1. ordered K0.25Na0.75GaTe2(1 1 -1) surface (space group P2_1, No. 4), against: water: r²SCAN (remark: from the mean of two faces 1.2 eV apart; about 0.3 eV more on a face of like energy) VBM depth below vacuum (semi-local functional) 5.30 eV, E_vac − E_CBM (semilocal DFT) 3.28 eV
2. Cs2LiCuTe2(0 1 0) surface (space group Ibam, No. 72): r2SCAN+rVV10 VBM depth below vacuum (semi-local functional) 1.71 eV, E_vac − E_CBM (semilocal DFT) 0.28 eV
3. Si15C13O4(0 0 1) surface (space group I-4m2, No. 119): r2SCAN+rVV10 VBM depth below vacuum (semi-local functional) 6.53 eV, E_vac − E_CBM (semilocal DFT) 4.54 eV
4. cesium tetrafluoroargentate(III) (space group Cmc2_1, No. 36), (0 1 0) slab: r²SCAN VBM depth below vacuum (semi-local functional) 8.00 eV, E_vac − E_CBM (semilocal DFT) 5.64 eV
5. PbGaF7(1 0 0) surface (space group P2_1, No. 4), atoms: as cut: r2SCAN+rVV10 VBM depth below vacuum (semi-local functional) 9.55 eV, E_vac − E_CBM (semilocal DFT) 7.37 eV
6. ordered W0.5Mo0.5O3(1 0 0) surface (space group P2_1/m, No. 11): r2SCAN+rVV10 VBM depth below vacuum (semi-local functional) 8.73 eV, E_vac − E_CBM (semilocal DFT) 7.11 eV
7. ordered Ga0.5Al0.5GeTe0.25Se0.75(0001) surface (space group R3m, No. 160), against: TiO2: r²SCAN (remark: from the mean of two unlike faces) VBM depth below vacuum (semi-local functional) 4.67 eV, E_vac − E_CBM (semilocal DFT) 3.81 eV
8. NaAlTe2(1 0 1) surface (space group I-42d, No. 122), atoms: as cut, against: water: r2SCAN+rVV10 (remark: from the mean of two faces 2.0 eV apart) VBM depth below vacuum (semi-local functional) 4.65 eV, E_vac − E_CBM (semilocal DFT) 1.82 eV
9. scandium vanadate(0 1 0) surface (space group Cmcm, No. 63): r2SCAN+rVV10 (remark: about 0.7 eV less on a face of like energy) VBM depth below vacuum (semi-local functional) 8.87 eV, E_vac − E_CBM (semilocal DFT) 5.43 eV
10. Mg8SbP3N12(0 1 0) surface (space group Cm, No. 8), atoms: as cut: r2SCAN+rVV10 VBM depth below vacuum (semi-local functional) 3.51 eV, E_vac − E_CBM (semilocal DFT) 0.49 eV
11. ZnTcO3F3(1 1 0) surface (space group Pmn2_1, No. 31): r2SCAN+rVV10 VBM depth below vacuum (semi-local functional) 8.93 eV, E_vac − E_CBM (semilocal DFT) 6.09 eV
12. FrAl2SbTe2(0 0 1) surface (space group P-4m2, No. 115): r2SCAN+rVV10 VBM depth below vacuum (semi-local functional) 1.78 eV, E_vac − E_CBM (semilocal DFT) 0.46 eV
13. LiAl2SbTe2(0 0 1) surface (space group I-4m2, No. 119), against: TiO2: r2SCAN+rVV10 VBM depth below vacuum (semi-local functional) 3.96 eV, E_vac − E_CBM (semilocal DFT) 2.33 eV
14. Na4(BH4)3Br(1 0 0) surface (space group P-42m, No. 111): r2SCAN+rVV10 VBM depth below vacuum (semi-local functional) 7.03 eV, E_vac − E_CBM (semilocal DFT) 0.57 eV
15. TlHoSe2(0001) surface (space group R-3m, No. 166): r2SCAN+rVV10 (remark: 4f levels left out) VBM depth below vacuum (semi-local functional) 3.67 eV, E_vac − E_CBM (semilocal DFT) 2.38 eV
16. ordered LiGa0.5Al0.5TeSe(0 1 0) surface (space group Pc, No. 7), against: water: r2SCAN+rVV10 VBM depth below vacuum (semi-local functional) 5.97 eV, E_vac − E_CBM (semilocal DFT) 3.62 eV
17. CsSc3Ta2W2O16(1 0 0) surface (space group P2/c, No. 13): r²SCAN VBM depth below vacuum (semi-local functional) 3.43 eV, E_vac − E_CBM (semilocal DFT) -0.41 eV
18. Fr3SbTe3 (space group R3m), (11-20) surface, atoms: as cut: r2SCAN+rVV10 VBM depth below vacuum (semi-local functional) 3.68 eV, E_vac − E_CBM (semilocal DFT) 2.20 eV
19. CuIn2(AsF6)F8(0 0 1) surface (space group P-1, No. 2): r2SCAN+rVV10 VBM depth below vacuum (semi-local functional) 11.04 eV, E_vac − E_CBM (semilocal DFT) 9.76 eV
20. FeHfTe(1 1 0) surface (space group F-43m, No. 216), atoms: as cut: r2SCAN+rVV10 VBM depth below vacuum (semi-local functional) 4.14 eV, E_vac − E_CBM (semilocal DFT) 2.74 eV
21. SnGe4O(AsO4)6 (space group R-3), (11-20) surface: r2SCAN+rVV10 VBM depth below vacuum (semi-local functional) 9.61 eV, E_vac − E_CBM (semilocal DFT) 6.04 eV
22. Pb2La2O7 (space group Fd-3m), (211) surface, against: TiO2: r2SCAN+rVV10 VBM depth below vacuum (semi-local functional) 5.58 eV, E_vac − E_CBM (semilocal DFT) 4.12 eV
23. Ac4Si2PO8Cl(1 0 0) surface (space group P2_1/m, No. 11): r2SCAN+rVV10 VBM depth below vacuum (semi-local functional) 3.96 eV, E_vac − E_CBM (semilocal DFT) 1.30 eV
24. Ba2SnB6S12(0001) surface (space group R-3, No. 148): r²SCAN VBM depth below vacuum (semi-local functional) 5.13 eV, E_vac − E_CBM (semilocal DFT) 3.26 eV